{"compound": "H2SeTh", "space_group": "Pmmn", "method": "r²SCAN", "distance to the next valence band [eV]": 0.40}
{"compound": "Ga2SSe2", "space_group": "Cc", "method": "r²SCAN", "distance to the next valence band [eV]": 0.50}